DFT results

r2SCAN ΔSCF on r2SCAN+rVV10 geometries run on pristine (010) facet of Pnma NiSi (smallest lattice constant b), Si atom (in Br3Si; bonded to 3 Br, and to Si of the surface) of reacted SiBr4 (split into Br3Si (on Ni and Si) and Br (on Si)), 0.89 nm⁻² coverage (remark: its lab check passed, but had no case like this; the thin slab distorts; the surface is metastable, as it has a lower form; other products may be lower) finished: Si 2p3/2 binding energy (referenced to the Fermi level, calibrated to one measured line) = 101.74 eV, Si 2p3/2 relative binding energy (substrate line set to zero) = 2.18 eV, initial-state term of ΔEB(Si 2p3/2) relative to the substrate line = 1.57 eV, final-state component of the Si 2p3/2 CLS (referenced to the substrate line) = 0.61 eV
RPBE ΔSCF on r2SCAN+rVV10 geometries run on bare CoSi2(111), ending in a Si-Co-Si trilayer, Si atom (in H7NSi3; bonded to 2 H and N, and to Co of the surface; one of 2 alike) of reacted trisilylamine (split into H7NSi3 (on Co and Si), H (on Co) and H (on Co and Si)), coverage 0.91 per nm² (remark: its lab check passed, but had no case like this; other products may be lower) finished: Si 2p3/2 binding energy (referenced to the Fermi level, calibrated to one measured line) = 100.36 eV, Si 2p3/2 relative binding energy (substrate line set to zero) = 0.87 eV
PBEsol ΔSCF on r2SCAN+rVV10 geometries run on β-Si3N4(0001) slab terminated by 6.0 OH and 6.0 NH per square nanometer of surface, surface Si atom (bonded to O and 3 N; 1.3 Å below the surface's top heavy atom; one of 9 alike) (remark: its lab check passed, but had no case like this; the surface is metastable, as it has a lower form) finished: Si 2p3/2 core-electron binding energy (CEBE) relative to vacuum after calibration to a single measured line = 107.16 eV, Si 2p3/2 relative binding energy (substrate line set to zero) = 0.23 eV
r2SCAN ΔSCF on r2SCAN+rVV10 geometries run on H–Si(100)(2×1) with one Si–H bond per dimer atom, surface Si atom (bonded to H and 2 Si, and to Ru of the adsorbate; 0.4 Å above the adsorbate-free surface's top heavy atom) beside the adsorbed product of the step Si-H* + RuCp2 → Si-Ru(C5H5)* + CpH, 0.85 nm⁻² coverage (remark: its lab check passed, but had no case like this; the product may have lower forms) finished: BE(Si 2p3/2) relative to E_vac of the surface prior to adsorption (single-line experimental calibration) = 104.00 eV, Si 2p3/2 relative binding energy (substrate line set to zero) = 0.15 eV, initial-state term of ΔEB(Si 2p3/2) relative to the substrate line = 0.01 eV, final-state component of the Si 2p3/2 CLS (referenced to the substrate line) = 0.14 eV
r2SCAN ΔSCF on r2SCAN+rVV10 geometries run on Si0.5Ge0.5(100)(2×1) surface with one hydrogen atom bonded to each end of every dimer, surface Si atom (bonded to H and 2 Ge, and to F of the adsorbate; 0.1 Å above the adsorbate-free surface's top heavy atom) beside reacted XeF2 (split into Xe (with no bond to the surface), F (on Si) and F (on Ge)), 0.82 nm⁻² coverage (remark: its lab check passed, but had no case like this; one random arrangement of the alloy; other products may be lower) finished: BE(Si 2p3/2) relative to E_vac of the surface prior to adsorption (single-line experimental calibration) = 105.34 eV, Si 2p3/2 relative binding energy (substrate line set to zero) = 1.38 eV, initial-state term of ΔEB(Si 2p3/2) relative to the substrate line = 0.70 eV, final-state component of the Si 2p3/2 CLS (referenced to the substrate line) = 0.68 eV
HSE06 ΔSCF on r2SCAN+rVV10 geometries run on α-cristobalite SiO2(101) surface with 4.9 single silanol groups per nm², surface Si atom (bonded to 4 O; 2.9 Å below the surface's top heavy atom; one of 4 alike) (remark: its lab check passed, but had no case like this) finished: Si 2p3/2 core-electron binding energy (CEBE) relative to vacuum after calibration to a single measured line = 108.67 eV
r2SCAN ΔSCF on r2SCAN+rVV10 geometries run on pristine (0001) facet of α-phase Al2O3, Si atom (bonded to 3 O of the surface) of reacted SiF2 (split into Si (on O) and 2 × F (on Al)), 0.73 nm⁻² coverage (remark: its lab check passed, but had no case like this; other products may be lower) finished: BE(Si 2p3/2) relative to E_vac of the surface prior to adsorption (single-line experimental calibration) = 106.46 eV
PBEsol ΔSCF on r2SCAN+rVV10 geometries run on bare RuAl(110) surface, Si atom (in H4NSi3; bonded to 2 H and N, and to Ru of the surface) of reacted trisilylamine (split into H4NSi3 (on Al and Ru) and 5 × H (on Ru)), 1.00 nm⁻² coverage (remark: its lab check passed, but had no case like this; other products may be lower) finished: Si 2p3/2 binding energy (referenced to the Fermi level, calibrated to one measured line) = 99.41 eV
PBEsol ΔSCF on r2SCAN+rVV10 geometries run on bare Ru(0001), Si atom (in H3NSi3; bonded to H and N, and to 3 Ru of the surface) of reacted trisilylamine (split into H6NSi3 (on Ru) and 3 × H (on Ru)), coverage 0.99 per nm² (remark: its lab check passed, but had no case like this; other products may be lower) finished: Si 2p3/2 binding energy (referenced to the Fermi level, calibrated to one measured line) = 100.05 eV
PBEsol ΔSCF on r2SCAN+rVV10 geometries run on clean m-ZrO2(-111), Si atom (in SiH3; bonded to 3 H, and to O of the surface) of reacted trisilylamine (split into SiH3 (on O) and H6NSi2 (on Zr)), 0.75 nm⁻² coverage (remark: its lab check passed, but had no case like this; other products may be lower) finished: BE(Si 2p3/2) relative to E_vac of the surface prior to adsorption (single-line experimental calibration) = 106.34 eV
PBEsol ΔSCF on r2SCAN+rVV10 geometries run on pristine cobalt (0001) substrate, Si atom (in ClSi; bonded to Cl, and to 3 Co of the surface) of reacted Si2Cl6 (split into Cl3Si2 (on Co) and 3 × Cl (on Co)), 1.19 nm⁻² coverage (remark: its lab check passed, but had no case like this; other products may be lower) finished: Si 2p3/2 binding energy (referenced to the Fermi level, calibrated to one measured line) = 100.08 eV
PBEsol ΔSCF on r2SCAN+rVV10 geometries run on clean m-HfO2(001), Si atom (in C3H9Si; bonded to 3 C, and to O of the surface) of reacted SiMe3Cl (split into C3H9Si (on O) and Cl (on Hf)), 0.95 nm⁻² coverage (remark: its lab check passed, but had no case like this; the surface is metastable, as it has a lower form; other products may be lower) finished: BE(Si 2p3/2) relative to E_vac of the surface prior to adsorption (single-line experimental calibration) = 106.14 eV